C6H6ClO2PSn (P-1), 119Sn Mössbauer spectrum by r2SCAN+rVV10 => δ(Sn) relative to CaSnO3 or SnO2 3.30 mm/s, quadrupole splitting ΔE_Q of Sn 1.86 mm/s, V_zz at the Sn nucleus -22.3 ×10²¹ V/m², asymmetry parameter η of the Sn EFG tensor 0.18